DFT results

| compound | functional | remark | thermochemical threshold at 0 K [eV] |
|---|---|---|---|
| dissociative electron ionisation of an isolated SbH₃ molecule giving neutral SbH₂, H⁺ and 2 outgoing electrons | ωB97M-V//ωB97X-D3(BJ) | not checked against measurements | 16.23 |